Calculated properties

formula; symmetry; system; theory; remark; result; experiment
Cu8SbAs3; Amm2; +1% biaxial strain in the (010) plane; PBE; -; "DOS near EF (about ±0.4 eV) 0.334 states/eV per atom; strain energy per atom 1.354 meV/atom; mean in-plane stress σ∥ (positive = tensile) 1.406 GPa"; -
Cu3PS4; Pm; -; PBEsol; -; "DOS near EF (about ±0.4 eV) 0.405 states/eV per atom; energy relative to the Pmn21 ordering 111.6 meV/atom"; -
TiCrCN; Cm; ε_biax = +3.6% in the (001) plane, all other strains zero; SCAN; -; "DOS near EF (about ±0.4 eV) 0.118 states/eV per atom; largest atomic spin magnetic moment 2.436 Bohr magnetons"; -
ordered Sn1.5Ge0.5C; P6_3mc; -; RPBE; -; DOS near EF (about ±0.4 eV) 0.180 states/eV per atom; -
Co9NbTa2; P-3m1; -; revTPSS; -; DOS near EF (about ±0.4 eV) 0.932 states/eV per atom; -
NbHfSi2C4; P3m1; ε_[0001] = -1.5%, uniaxial; LDA; -; DOS near EF (about ±0.4 eV) 0.265 states/eV per atom; -
Fe; I4/mmm; -; r2SCAN; -; "DOS near EF (about ±0.4 eV) 1.105 states/eV per atom; largest atomic spin magnetic moment 2.484 Bohr magnetons"; Fe (γ (fcc)): ordered moment = 0.7 μB (for Fe, precipitates in fcc copper, 1.5-4.6 K, neutron diffraction)
Nb5TaN6; P-62m; (0001) plane strained biaxially by -1.6%; r2SCAN; -; DOS near EF (about ±0.4 eV) 0.163 states/eV per atom; -
Ni2FeCr; Pmmm; (001) plane strained biaxially by +0.8%; PBE; -; "DOS near EF (about ±0.4 eV) 1.058 states/eV per atom; largest atomic spin magnetic moment 2.551 Bohr magnetons; strain energy per atom 1.582 meV/atom; mean in-plane stress σ∥ (positive = tensile) 3.143 GPa"; -
Cu3LaBa2O7; Pmmm; ε_biax = +1.6% in the (001) plane, all other strains zero; PBEsol; doubtful; DOS near EF (about ±0.4 eV) 0.385 states/eV per atom; -
Nb5Ta2C7; C2/m; 38% unlike-species pairs, C2/m ordering; PBE; -; "DOS near EF (about ±0.4 eV) 0.351 states/eV per atom; total energy minus that of the C2/m configuration in which 33% of pairs are unlike -0.916 meV/atom"; -
Ti2TaNbO8; Pm; +1.6% biaxial strain in the (100) plane; PBE; doubtful; DOS near EF (about ±0.4 eV) 0.494 states/eV per atom; -
NiCu7In4; P-3m1; -; revTPSS; -; DOS near EF (about ±0.4 eV) 0.266 states/eV per atom; -
delta3-MoN; -; ε_[1-100] = -1%, uniaxial; r2SCAN; doubtful: the cells may differ in a second way, such as a distortion that only some of them made, so their differences needn't come from the stated change; "DOS near EF (about ±0.4 eV) 0.375 states/eV per atom; strain energy per atom -1.847 meV/atom; uniaxial stress (tension positive) -6.341 GPa"; -
BePd; Pm-3m; on the lattice of MnPd; r2SCAN; -; DOS near EF (about ±0.4 eV) 0.408 states/eV per atom; -
Ga4PAsSb2; P1; Cm order with 46% unlike pairs; PBE; -; DOS near EF (about ±0.4 eV) 0.059 states/eV per atom; -
Zr2Hf5N7; C2/m; -; PBE; -; DOS near EF (about ±0.4 eV) 0.308 states/eV per atom; -
NiAs-type CrTe; P63/mmc; spins alternating (0001) planes; LDA; doubtful; DOS near EF (about ±0.4 eV) 1.024 states/eV per atom; -
TiWO4; P-42_1m; (001) plane strained biaxially by +4.5%; PBEsol; doubtful: the average over energy may be far from the value at the Fermi level itself, and can even change the other way; DOS near EF (about ±0.4 eV) 0.426 states/eV per atom; -
Nb4C3Hf; P6_3/mmc; (0001) plane strained biaxially by -1.5%; PBEsol; -; "DOS near EF (about ±0.4 eV) 0.540 states/eV per atom; strain energy per atom 10.14 meV/atom; mean in-plane stress σ∥ (positive = tensile) -7.819 GPa"; -
RuGe2; Cmce; (001) plane strained biaxially by +2%; BLYP; -; "DOS near EF (about ±0.4 eV) 0.691 states/eV per atom; strain energy per atom 5.440 meV/atom; mean in-plane stress σ∥ (positive = tensile) 2.204 GPa"; -
SnC11; P-6m2; -; LDA; -; DOS near EF (about ±0.4 eV) 0.059 states/eV per atom; -
Hf7CN6; R-3m; (0001) plane strained biaxially by +2%; vdW-DF; -; DOS near EF (about ±0.4 eV) 0.290 states/eV per atom; -
Sn3Ag5Pd4; P3m1; -; PBEsol; -; DOS near EF (about ±0.4 eV) 0.362 states/eV per atom; -